DFT results

Compound  Symmetry  Case  Theory  Remark  Result
OsTlCl6  R-3m  neutral Cl-on-Os antisite, 32-atom cell, from the pure elements  hybrid DFT (HSE06)  doubtful: it includes the strain energy of another functional's geometry  formation energy 7.35 eV
Bi2Ti  I4/mcm  (1 0 1)-oriented surface, 8.9 Å slab  DFT (r2SCAN)  -  surface energy 0.69 J/m²
Ni3PtCo3  P6_3/m  (10-10)-oriented surface, 11.5 Å slab  DFT (r2SCAN)  -  density of states within about 0.2 eV of the Fermi level 0.868 states/eV per atom; spin polarisation near the Fermi level -71.98 %; largest spin moment on one atom 2.214 μB
Pd2TiSc  P4/mmm  neutral palladium vacancy (VPd), supercell of 32 atoms  DFT-PBEsol  -  density of states within about 0.4 eV of the Fermi level 1.163 states/eV per atom
alpha-TeVO4  P21/c  (001) surface, 12.1 Å film  r2SCAN+rVV10  -  ionization energy 5.26 eV
PdYBC  P4/nmm  -  BEEF-vdW  -  density of states within about 0.2 eV of the Fermi level 0.209 states/eV per atom
tetragonal silver tetraiodocadmate  I-42m  (1 0 1)-oriented surface, 22.7 Å slab  HISS  -  theoretical smallest direct gap 3.535 eV
Zr2HfN  Immm  (0 1 0)-oriented surface, 4.4 Å slab  DFT (LDA)  -  work function 2.97 eV
Ag5Pt  P-6m2  silver-site copper (CuAg) (site 2 of 3), 1/20 substitution  hybrid DFT (HSE06)  doubtful  density of states within about 0.4 eV of the Fermi level 0.289 states/eV per atom
Au4PdCa5  -  thin film exposing the (110) face, around 8 angstroms thick, outermost gold swapped out for copper  DFT-PBEsol  -  work function 2.91 eV
Ni3MnS4  P-43m  manganese-site chromium (CrMn), 1/4 substitution  DFT (r2SCAN)  -  substitution energy -0.33 eV
gallium(I) tetrachloroaluminate (GaAlCl4)  P2_1/c  -  vdW-DF3-opt2  -  theoretical smallest direct gap 4.374 eV
Pt4SrBa8  P-1  neutral carbon in an interstitial position (C_i), supercell size: 26 atoms, reference: pure elements  AM05  doubtful: it includes the strain energy of another functional's geometry  formation energy 2.08 eV
Sc2Br2Cl  C2/m  neutral Br vacancy (3-fold site), 30-atom cell  r2SCAN+D3(BJ)  -  net spin moment of the cell 1 μB; largest spin moment on one atom 0.174 μB
PtSSe  Cm  2D sheet, 1 layer thick  HSE06+D3  -  cleavage energy 0.37 J/m²
InIrY2  P4/mmm  indium-site zinc (ZnIn), 1/8 substitution  DFT-PBEsol  -  density of states within about 0.4 eV of the Fermi level 0.577 states/eV per atom
Hf2Ge  I4/mcm  hafnium-site chromium (CrHf), 1/16 substitution  r2SCAN+rVV10  -  substitution energy 1.96 eV
Hf2SrN3  C2/m  nitrogen-site phosphorus (PN) (4-fold site), 1/15 substitution  SG4  -  density of states within about 0.4 eV of the Fermi level 0.265 states/eV per atom
Sn2AgAuCo  P3m1  (11-20)-oriented surface, 8.7 Å slab  DFT (r2SCAN)  doubtful: the cells may differ in a second way, such as a distortion that only some of them made, so their differences needn't come from the stated change  work function 4.32 eV
KAs  P2_12_12_1  neutral potassium vacancy (VK) (5-fold site), supercell of 32 atoms  DFT (r2SCAN)  -  mean outward shift of the defect site's first shell of neighbours 0.024 Å; largest shift of a host atom 0.328 Å
NiFeNb3  Fmmm  -  SevenNet-l3i5 (machine-learned potential)  -  volume 15.6 Å³ per atom
Al3BP2As2  Pmm2  -  DFT (r2SCAN)  -  lattice constant a 3.743 Å; lattice constant b 3.765 Å; lattice constant c 10.97 Å
In5As3Sb2  C2/m  -  DFT (r2SCAN)  -  density of states within about 0.4 eV of the Fermi level 0.496 states/eV per atom
PtIr2Fe  I-4m2  (1 0 0)-oriented surface, 3.8 Å slab  DFT-PBEsol  -  density of states within about 0.2 eV of the Fermi level 1.148 states/eV per atom; spin polarisation near the Fermi level -8.74 %; largest spin moment on one atom 3.083 μB
ZrGeSi2O8  Pm  -  HSE06@PBE  -  theoretical band gap 3.49 eV
Al3Ga5N6P2  Cm  aluminum-site boron (BAl) (site 3 of 3), 1/6 substitution  HSE12s  -  density of states within about 0.4 eV of the Fermi level 0.009 states/eV per atom
ZnLa4Mg3  P4/mmm  neutral zinc vacancy (VZn), supercell size: 32 atoms, reference: pure elements  SevenNet-0 (machine-learned potential)  -  formation energy 0.99 eV
Sc3FeGa3Sn2  P-62m  -  DFT-PBEsol  -  formation energy -0.55 eV per atom
MnLaSbO6  P312  -  DFT-PBEsol  without LO-TO splitting  highest zone-center phonon 669 cm⁻¹
Ca8As5P  I-4  neutral interstitial arsenic (As_i), supercell size: 28 atoms, reference: pure elements  DFT (r2SCAN)  -  formation energy 0.27 eV
L12 Pt3Cr  -  chromium-site ruthenium (RuCr), 1/8 substitution  HSE12s  -  density of states within about 0.4 eV of the Fermi level 0.507 states/eV per atom; spin polarisation near the Fermi level 18.02 %; largest spin moment on one atom 3.843 μB
CdZn2STeSe  Cm  -  hybrid DFT (HSE06)  -  volume 25.8 Å³ per atom